DFT results

compound  case  method  remark  result
bare Ru(0001) slab  Zn atom (bonded to 2 C, and to 2 Ru of the surface) of intact adsorbed ZnMe2, surface coverage 0.99 nm⁻²  RPBE ΔSCF on r²SCAN+rVV10 geometries  its lab check passed, but had no case like this; its calibration, in a metal, may not carry over; at best metastable, as a reacted form is lower  Zn 2p3/2 binding energy (referenced to the Fermi level, calibrated to one measured line) 1021.40 eV
(0001)-oriented wurtzite-phase ZnO, surface-hydroxylated to 5.6 bridging OH groups/nm²  surface Zn atom (bonded to 3 O, and to Br of the adsorbate; 1.1 Å below the adsorbate-free surface's top heavy atom; one of 2 alike) beside the adsorbed product of the step O-H* + SnBr4 → O-SnBr3* + HBr, surface coverage 0.92 nm⁻²  HSE06 ΔSCF on r²SCAN+rVV10 geometries  its lab check passed, but had no case like this; the slab has an unscreened polarization field; the slab's own field lowers the top's lines by roughly 0.2 eV against the substrate's; its calibration, in a metal, may not carry over; the product may have lower forms  Zn 2p3/2 core ionization energy (relative to the vacuum level of the surface with no adsorbate, calibrated using one experimental peak) 1024.57 eV